DFT results

[r2SCAN meta-GGA] Ni2CuAl3 (space group P-3m1), on the lattice of Pd2CuAl3: density of electronic states g(E) within roughly 0.2 eV on either side of the Fermi level = 0.282 states/eV per atom